compound, space group, case, method, remark, result
tetragonal Ta4N3, I4/mmm, "gallium diffusing interstitially, ordered-vacancy NaCl-type structure", r²SCAN, -, QTAIM (Bader) net atomic charge of Ga at the saddle point -0.69 e; m_Ga at the TS 0 μB; relaxation volume ΔV_rel at the transition state 18.9 Å^3; nearest gallium-tantalum distance at the transition state 2.22 angstrom; nearest gallium-nitrogen distance at the transition state 2.72 angstrom
bare β-Ga2O3(010), -, "surface Ga atom (bonded to 3 O, and to Cl of the adsorbate; 0.1 Å below the adsorbate-free surface's top heavy atom) beside reacted Cl2 (split into Cl (on O) and Cl (on Ga)), coverage 0.73 per nm²", r²SCAN on r²SCAN+rVV10 geometries, "the surface is metastable, as it has a lower form; other products may be lower", "Bader effective charge of gallium in the ground state 1.82 e; net Bader charge of the core-ionized gallium atom, core-hole charge included 2.18 e"